First-principles data

formula  symmetry  case  functional  result
monoclinic NbW2Mo2  Cm  (001) biaxial strain, ε = +3.6%  DFT (PBE)  D(E) averaged from about 0.2 eV below to about 0.2 eV above E_F 0.485 states/eV per atom; E_strained − E_unstrained 50.44 meV atom⁻¹; average in-plane normal stress (+ tensile, − compressive) 13.58 GPa
C15 LuNi2  -  uniaxial [001] strain of -1.6%  DFT (r2SCAN)  D(E) averaged from about 0.2 eV below to about 0.2 eV above E_F 0.610 states/eV per atom
tetragonal Pd2PtNi5  P4/mmm  -  DFT (PBE)  D(E) averaged from about 0.2 eV below to about 0.2 eV above E_F 1.555 states/eV per atom; spin polarization near E_F -72.64 %; maximum spin magnetic moment on a single atom 0.750 Bohr magnetons
cubic LiLu2Pt  Fm-3m  -  DFT (LDA)  D(E) averaged from about 0.2 eV below to about 0.2 eV above E_F 0.706 states/eV per atom; average Fermi velocity 3.156 10⁵ m/s
orthorhombic TaOSe  Pmn2_1  -  DFT (r2SCAN)  D(E) averaged from about 0.2 eV below to about 0.2 eV above E_F 0.500 states/eV per atom
cubic Fe3PdN  Pm-3m  (001) plane strained biaxially by +3%, remaining dimensions unchanged  DFT (PBEsol)  D(E) averaged from about 0.2 eV below to about 0.2 eV above E_F 0.867 states/eV per atom; spin polarization near E_F -68.52 %; maximum spin magnetic moment on a single atom 2.657 Bohr magnetons; average in-plane normal stress (+ tensile, − compressive) 12.80 GPa
tetragonal TiCoNiAl  P4mm  -  DFT (r2SCAN)  D(E) averaged from about 0.2 eV below to about 0.2 eV above E_F 0.419 states/eV per atom; average Fermi velocity 4.432 10⁵ m/s; spin polarization near E_F 37.21 %; maximum spin magnetic moment on a single atom 1.347 Bohr magnetons
hexagonal ZrMoTe4  P-6m2  -  SCAN  D(E) averaged from about 0.2 eV below to about 0.2 eV above E_F 0.244 states/eV per atom
Ru3Al  Fm-3m  at 12 GPa  DFT (PBEsol)  D(E) averaged from about 0.2 eV below to about 0.2 eV above E_F 0.954 states/eV per atom; average Fermi velocity 2.227 10⁵ m/s; spin polarization near E_F 0.45 %; maximum spin magnetic moment on a single atom 0.729 Bohr magnetons
PtRu5  P-3m1  -  revPBE  D(E) averaged from about 0.2 eV below to about 0.2 eV above E_F 1.028 states/eV per atom
hexagonal NbSTe  P-6m2  shear strain of +1.2% between the [1-100] and [0001] directions  r2SCAN+D3(BJ)  D(E) averaged from about 0.2 eV below to about 0.2 eV above E_F 1.098 states/eV per atom; E_strained − E_unstrained 0.084 meV atom⁻¹; shear component of the stress tensor 0.110 GPa
tetragonal LiAuSb  P4/nmm  (100) biaxial strain, ε = -3%  DFT (LDA)  D(E) averaged from about 0.2 eV below to about 0.2 eV above E_F 0.487 states/eV per atom